First-principles data

Formula  Symmetry  Case  Method  Remark  Result
Ag2HgSnS2Se2  Fmm2  -  BEEF-vdW  -  calculated band gap 0.00 eV
RbKNb2O6  I4mm  -  DFT-PBEsol  -  maximum zone-centre vibrational frequency of the computational cell 868.5 cm^-1
BiInSb2S6  Cm  at 4 GPa  rVV10  without LO-TO splitting  highest optical phonon frequency at Γ 292 cm^-1
Ga2AlBSb4  P3m1  biaxial ε∥ = -2%, (0001) plane  DFT-r2SCAN  -  strain perpendicular to the (0001) plane 0.727 %
MgZn3SSe3  P3m1  -  DFT-r2SCAN  -  heat of formation -1.01 eV per atom
KNa2BP2  I4/mmm  -  DFT-PBEsol  -  heat of formation -0.30 eV per atom
Sr2SBr2  R-3m  -  vdW-DF3-opt2  without LO-TO splitting  highest optical phonon frequency at Γ 228 cm^-1
Zn2SiO4-III  -  +1.5% shear, axes [001] and [010]  PET-OMat-S+D3(BJ) (machine-learned potential)  -  lowest zone-center optical phonon frequency (negative if imaginary) 66.98 cm^-1